Calculated properties

[PBEsol] Sc4GaSeS2 (space group P2/m): mean atomic volume = 18.4 Å³ per atom
[r2SCAN+D3(BJ)] monoclinic C10H2Cl2O2S2 (space group P21/c, monoclinic), under 8 GPa pressure: longest H–X distance (X = first-shell neighbor) = 1.074 Å, relative volume change = -22.27 %
[HSE06] hexagonal Al2CuPtTi2 (space group P-6m2, hexagonal): mean atomic volume = 15.0 Å³ per atom
[HSE06+D3] monoclinic Mo3S4Se2 (space group Cm, monoclinic), +3% equibiaxial strain in (001): longest Mo–X distance (X = first-shell neighbor) = 2.518 Å, strain along the (001) plane normal = -2.822 %
[HSE06+D3(BJ)] MgVI4 (space group C2/m), spins parallel: net magnetic moment μ = 0.50 Bohr magnetons per atom
[r²SCAN] triclinic ordered SrHf0.5Zr0.5P2 (space group P-1, triclinic): mean atomic volume = 22.7 Å³ per atom
[PBEsol] BaSbAs (space group P21/m), -1% uniaxial strain along [001]: mean atomic volume = 31.0 Å³ per atom
[DD-r2SCANH] C4H9PO4S (space group Pc): computed smallest valence-to-conduction band gap at the same k-point = 7.641 eV
[PET-MAD-S 1.6 (machine-learned potential)] tetragonal MgC2 (space group P42/mnm, tetragonal), +1.5% equibiaxial strain in (110): mean atomic volume = 13.2 Å³ per atom
[HSE06] AgAlGeS4 (space group I-4), +2% uniaxial strain along [001] (remark: doubtful): CBM effective mass = 0.80 m0
[EV93] hexagonal AgCuBi2O4 (space group P-6m2, hexagonal): CBM effective mass = 0.47 m0
[HSE06] In5SnAsP2Te (space group P1): computed band gap = 0.60 eV